Relaxed structures from a DFT study of the ligand transfer F* + AlCl(CH3)2 → CH3* + AlFCl(CH3), which hands CH3 to a top Hf atom (originally bonded to 5 F and 3 O) on fluorinated monoclinic HfO2(-111), with 18.3 F per nm²

They can include metastable forms and reference structures, such as a clean host or a free molecule. Learned potentials proposed many of the starting structures, and made any amorphous part.

A slab (AlC2ClF48H6Hf36O48), relaxed in r2SCAN+rVV10 with the first 48 atoms held:
142
Lattice="11.8704 0 0 -4.9449 11.0328 0 0 0 27.5" pbc="T T F"
F 9.338 1.95 6.002
F 3.736 5.632 6
F -1.868 9.308 6
F 6.496 1.331 6.55
F 0.893 5.012 6.549
F 7.156 8.689 6.55
F 2.478 2.904 6.79
F 8.741 6.584 6.793
F 3.136 10.257 6.793
F -0.059 2.375 6.91
F 6.208 6.051 6.912
F 0.603 9.726 6.913
F 7.902 3.656 7.112
F 2.297 7.333 7.113
F -3.308 11.009 7.113
F 10.588 0.273 7.436
F 4.982 3.952 7.436
F -0.624 7.63 7.437
O 4.238 0.622 7.831
Hf 9.644 2.478 7.787
O -1.368 4.301 7.831
Hf 4.039 6.155 7.787
O 4.898 7.978 7.832
Hf -1.566 9.832 7.786
Hf 6.326 0.195 8.047
Hf 0.721 3.875 8.045
Hf 6.986 7.552 8.046
Hf 3.796 2.488 8.232
Hf -1.809 6.166 8.234
Hf 4.457 9.844 8.233
F 8.348 0.873 8.5
F 2.743 4.551 8.499
F -2.862 8.229 8.502
Hf 0.484 0.349 8.714
Hf 6.749 4.027 8.713
Hf 1.143 7.705 8.713
F 1.806 2.053 8.871
O 5.873 2.157 8.941
F 8.072 5.729 8.873
O 0.267 5.835 8.941
F 2.467 9.407 8.875
O 6.533 9.512 8.942
O -0.677 2.062 9.205
O 5.588 5.74 9.205
O -0.017 9.419 9.206
O 8.494 3.226 9.455
O 2.889 6.904 9.455
O -2.716 10.583 9.456
O 3.808 2.925 10.187
O -1.784 6.573 10.167
O 4.465 10.259 10.176
O 6.593 0.218 10.481
O 1 3.861 10.521
O 7.275 7.572 10.465
O 0.223 0.246 10.812
O 6.48 3.927 10.826
O 0.869 7.604 10.816
Hf 5.469 1.995 11.117
Hf -0.071 5.635 11.102
Hf 6.162 9.332 11.095
O 4.881 7.78 11.227
O 4.201 0.423 11.284
Hf -0.298 2.292 11.308
O -1.391 4.089 11.343
Hf 5.975 5.998 11.286
Hf 0.364 9.672 11.292
O 9.572 1.687 11.485
Hf 8.534 3.489 11.513
O 4.041 5.365 11.529
Hf 2.932 7.145 11.522
O -1.582 9.039 11.543
Hf -2.679 10.828 11.499
Hf 8.344 0.106 11.703
Hf -2.856 7.463 11.686
Hf 2.762 3.803 11.778
O 1.848 1.827 11.998
O 8.025 5.56 11.976
O 2.373 9.222 11.992
O 1.679 5.585 12.325
O 7.193 1.876 12.374
O -3.989 9.252 12.365
O -1.174 6.517 12.612
O 4.459 2.893 12.719
O 5.143 10.258 12.657
O -0.304 2.191 13.284
O 5.977 6.251 13.352
O 0.39 10.004 13.366
O 3.447 7.591 13.54
O 8.538 3.665 13.607
O -2.378 10.949 13.649
O -3.219 7.268 13.826
F 0.83 7.398 13.948
O 3.014 10.968 13.869
O 2.263 3.558 13.955
Hf 1.355 1.711 14.075
Hf 7.69 5.441 14.1
Hf 2.13 9.071 14.103
F -0.083 4.899 14.267
F 5.521 1.325 14.547
Hf 7.669 2 14.485
F 6.317 3.725 14.494
F -4.744 10.91 14.487
Hf -1.175 6.758 14.569
F 6.123 8.697 14.595
Hf -3.482 9.177 14.611
Hf 5.019 10.641 14.626
Hf 4.282 3.276 14.74
O 9.58 1.529 14.831
O 3.886 5.212 14.889
Hf 1.775 5.464 14.944
O -1.447 8.715 14.864
Hf 4.8 6.994 15.035
Hf -0.735 10.629 15.012
F 3.184 1.635 15.354
F 9.336 5.542 15.444
F 3.799 9.26 15.482
F 6.583 5.958 15.716
F 0.972 9.547 15.714
F 2.58 7.164 15.768
F 0.404 2.053 15.905
F -2.601 10.487 16.041
F 0.177 6.458 16.065
F 8.409 3.145 16.206
F 7.971 8.294 16.239
F 7.234 0.962 16.326
F 10.597 0.088 16.521
F 4.984 3.086 16.519
F 1.873 4.353 16.461
Hf 10.301 2.352 16.643
F 4.764 0.286 16.918
F 4.931 7.424 16.873
F -0.932 4.082 17.025
Al 6.277 0.65 17.83
Cl 2.104 9.848 18.53
H 6.659 3.028 18.619
C 9.821 1.747 18.662
H 9.204 0.849 18.75
C 6.16 2.147 19.028
H 10.78 1.512 19.147
H 5.123 2.435 19.209
H 9.362 2.563 19.228
H 6.619 1.91 19.99

A slab (AlC2ClF48H6Hf36O48), relaxed in r2SCAN+rVV10 with the first 48 atoms held:
142
Lattice="11.8704 0 0 -4.9449 11.0328 0 0 0 27.5" pbc="T T F"
F 9.338 1.95 6.002
F 3.736 5.632 6
F -1.868 9.308 6
F 6.496 1.331 6.55
F 0.893 5.012 6.549
F 7.156 8.689 6.55
F 2.478 2.904 6.79
F 8.741 6.584 6.793
F 3.136 10.257 6.793
F -0.059 2.375 6.91
F 6.208 6.051 6.912
F 0.603 9.726 6.913
F 7.902 3.656 7.112
F 2.297 7.333 7.113
F -3.308 11.009 7.113
F 10.588 0.273 7.436
F 4.982 3.952 7.436
F -0.624 7.63 7.437
O 4.238 0.622 7.831
Hf 9.644 2.478 7.787
O -1.368 4.301 7.831
Hf 4.039 6.155 7.787
O 4.898 7.978 7.832
Hf -1.566 9.832 7.786
Hf 6.326 0.195 8.047
Hf 0.721 3.875 8.045
Hf 6.986 7.552 8.046
Hf 3.796 2.488 8.232
Hf -1.809 6.166 8.234
Hf 4.457 9.844 8.233
F 8.348 0.873 8.5
F 2.743 4.551 8.499
F -2.862 8.229 8.502
Hf 0.484 0.349 8.714
Hf 6.749 4.027 8.713
Hf 1.143 7.705 8.713
F 1.806 2.053 8.871
O 5.873 2.157 8.941
F 8.072 5.729 8.873
O 0.267 5.835 8.941
F 2.467 9.407 8.875
O 6.533 9.512 8.942
O -0.677 2.062 9.205
O 5.588 5.74 9.205
O -0.017 9.419 9.206
O 8.494 3.226 9.455
O 2.889 6.904 9.455
O -2.716 10.583 9.456
O 3.807 2.926 10.187
O -1.785 6.573 10.168
O 4.465 10.259 10.175
O 6.592 0.218 10.48
O 1 3.862 10.522
O 7.276 7.571 10.465
O 0.223 0.246 10.812
O 6.48 3.928 10.827
O 0.868 7.603 10.815
Hf 5.469 1.996 11.119
Hf -0.071 5.635 11.102
Hf 6.162 9.332 11.094
O 4.88 7.78 11.223
O 4.201 0.423 11.283
Hf -0.298 2.292 11.307
O -1.391 4.089 11.344
Hf 5.976 5.998 11.285
Hf 0.363 9.673 11.291
O 9.572 1.687 11.484
Hf 8.533 3.488 11.515
O 4.042 5.366 11.53
Hf 2.933 7.145 11.52
O -1.581 9.039 11.544
Hf -2.679 10.828 11.499
Hf 8.344 0.109 11.7
Hf -2.856 7.463 11.687
Hf 2.763 3.802 11.779
O 1.847 1.827 11.998
O 8.026 5.559 11.979
O 2.371 9.222 11.989
O 1.679 5.586 12.328
O 7.193 1.877 12.375
O -3.989 9.252 12.365
O -1.174 6.518 12.613
O 4.459 2.888 12.718
O 5.144 10.258 12.652
O -0.305 2.193 13.283
O 5.979 6.255 13.351
O 0.389 10.007 13.369
O 3.452 7.597 13.539
O 8.538 3.663 13.611
O -2.377 10.949 13.65
O -3.218 7.268 13.827
F 0.83 7.4 13.949
O 3.015 10.969 13.862
O 2.26 3.559 13.955
Hf 1.354 1.713 14.076
Hf 7.689 5.439 14.102
Hf 2.131 9.073 14.096
F -0.088 4.901 14.271
Hf 7.669 1.997 14.495
F 6.317 3.727 14.489
F -4.743 10.912 14.483
F 5.532 1.328 14.564
Hf -1.179 6.759 14.569
F 6.122 8.699 14.592
Hf -3.482 9.179 14.613
Hf 5.019 10.643 14.619
Hf 4.281 3.281 14.745
O 9.584 1.528 14.83
O 3.88 5.219 14.877
Hf 1.773 5.467 14.939
O -1.445 8.717 14.87
Hf 4.801 6.994 15.03
Hf -0.737 10.633 15.011
F 3.188 1.633 15.351
F 9.334 5.541 15.445
F 3.791 9.27 15.482
F 6.579 5.961 15.715
F 0.986 9.545 15.721
F 2.579 7.168 15.768
F 0.396 2.053 15.904
F -2.605 10.49 16.041
F 0.174 6.466 16.067
F 8.4 3.126 16.213
F 7.969 8.296 16.239
F 7.267 0.906 16.333
F 10.593 0.071 16.517
F 4.968 3.121 16.517
F 1.866 4.36 16.457
Hf 10.299 2.348 16.65
F 4.774 0.271 16.916
F 4.93 7.448 16.866
F -0.943 4.082 17.03
Al 6.337 0.431 17.813
H 2.93 9.415 17.974
H 1.285 8.982 18.388
C 2.033 9.774 18.487
C 9.879 1.715 18.671
H 9.285 0.804 18.768
H 10.857 1.502 19.13
Cl 6.222 2.075 19.103
H 9.406 2.511 19.252
H 2.281 9.853 19.548

A slab (CF47H3Hf36O48), relaxed in r2SCAN+rVV10 with the first 48 atoms held:
135
Lattice="11.8704 0 0 -4.9449 11.0328 0 0 0 27.5" pbc="T T F"
F 9.338 1.95 6.002
F 3.736 5.632 6
F -1.868 9.308 6
F 6.496 1.331 6.55
F 0.893 5.012 6.549
F 7.156 8.689 6.55
F 2.478 2.904 6.79
F 8.741 6.584 6.793
F 3.136 10.257 6.793
F -0.059 2.375 6.91
F 6.208 6.051 6.912
F 0.603 9.726 6.913
F 7.902 3.656 7.112
F 2.297 7.333 7.113
F -3.308 11.009 7.113
F 10.588 0.273 7.436
F 4.982 3.952 7.436
F -0.624 7.63 7.437
O 4.238 0.622 7.831
Hf 9.644 2.478 7.787
O -1.368 4.301 7.831
Hf 4.039 6.155 7.787
O 4.898 7.978 7.832
Hf -1.566 9.832 7.786
Hf 6.326 0.195 8.047
Hf 0.721 3.875 8.045
Hf 6.986 7.552 8.046
Hf 3.796 2.488 8.232
Hf -1.809 6.166 8.234
Hf 4.457 9.844 8.233
F 8.348 0.873 8.5
F 2.743 4.551 8.499
F -2.862 8.229 8.502
Hf 0.484 0.349 8.714
Hf 6.749 4.027 8.713
Hf 1.143 7.705 8.713
F 1.806 2.053 8.871
O 5.873 2.157 8.941
F 8.072 5.729 8.873
O 0.267 5.835 8.941
F 2.467 9.407 8.875
O 6.533 9.512 8.942
O -0.677 2.062 9.205
O 5.588 5.74 9.205
O -0.017 9.419 9.206
O 8.494 3.226 9.455
O 2.889 6.904 9.455
O -2.716 10.583 9.456
O 3.807 2.927 10.194
O -1.782 6.57 10.169
O 4.471 10.27 10.167
O 6.589 0.22 10.475
O 1.012 3.868 10.543
O 7.275 7.566 10.455
O 0.221 0.247 10.816
O 6.481 3.932 10.82
O 0.87 7.599 10.823
Hf 5.458 1.995 11.114
Hf -0.065 5.64 11.113
Hf 6.169 9.324 11.083
O 4.876 7.78 11.21
O 4.198 0.42 11.273
Hf -0.284 2.292 11.319
O -1.387 4.092 11.331
Hf 5.97 5.998 11.279
Hf 0.359 9.677 11.307
O 9.578 1.692 11.507
Hf 8.545 3.5 11.488
O 4.04 5.361 11.535
Hf 2.934 7.145 11.526
Hf -2.681 10.831 11.514
O -1.581 9.038 11.554
Hf 8.343 0.1 11.675
Hf -2.851 7.465 11.683
Hf 2.77 3.792 11.806
O 1.852 1.827 12.001
O 8.021 5.558 11.974
O 2.375 9.229 11.974
O 7.203 1.892 12.339
O 1.683 5.584 12.36
O -3.999 9.239 12.352
O -1.175 6.521 12.621
O 5.123 10.237 12.631
O 4.487 2.856 12.748
O -0.281 2.221 13.291
O 5.97 6.272 13.341
O 0.404 10.033 13.382
O 3.437 7.606 13.537
O 8.567 3.681 13.614
O -2.408 10.944 13.641
O -3.216 7.273 13.82
O 3.014 10.985 13.869
O 2.278 3.541 13.963
F 0.815 7.407 13.968
Hf 1.365 1.695 14.096
Hf 7.676 5.472 14.085
Hf 2.105 9.088 14.094
F -0.106 4.897 14.266
Hf 7.71 2.031 14.386
F -4.786 10.913 14.418
F 6.34 3.745 14.498
Hf -1.191 6.762 14.587
F 6.103 8.692 14.578
Hf -3.497 9.193 14.602
Hf 5.01 10.608 14.589
F 5.712 1.349 14.794
O 9.599 1.504 14.831
Hf 4.311 3.288 14.788
O 3.879 5.217 14.845
Hf 1.765 5.457 14.907
O -1.466 8.715 14.93
Hf 4.776 6.999 15.038
Hf -0.741 10.623 15.133
F 3.235 1.626 15.321
F 9.306 5.528 15.445
F 3.78 9.261 15.482
F 6.566 5.972 15.704
F 1.059 9.57 15.746
F 2.585 7.129 15.774
F 0.379 2.006 15.935
F -2.751 10.543 15.997
F 0.161 6.437 16.071
F 7.942 8.285 16.217
F 8.187 2.715 16.331
F 1.841 4.343 16.427
F 5.65 11.03 16.504
F 4.92 3.24 16.589
Hf 10.279 2.215 16.685
F 4.544 0.086 16.926
F 4.921 7.441 16.873
F -1.122 4.003 17.031
H 9.103 0.722 18.725
C 9.798 1.565 18.69
H 10.722 1.235 19.184
H 9.382 2.389 19.277
